r²SCAN predicts that the Cl interstitial in ThUCu$_{4}$Si$_{4}$ (space group P4/mmm) has a partial atomic volume of a single added Cl atom of 27.5 Å^3 and a change in the cell's net magnetic moment due to a single chlorine interstitial of 16.62 Bohr magnetons.